DFT results

Formula; Symmetry; Case; Functional; Result
tetragonal Al2 Bi1 In1 P2; No. 119; keeping the InAl2P2Sb lattice; HSE; calculated electronic band gap 1.21 eV
monoclinic Cd1 Se1 Te5 Zn5; No. 8; -; r²SCAN; average volume per atom 28.6 Å³ per atom